Mn3TiO8 (P6_3mc, no. 186); r²SCAN+U (remark: without LO-TO splitting); maximum zone-center phonon frequency (no LO-TO splitting) 789 cm-1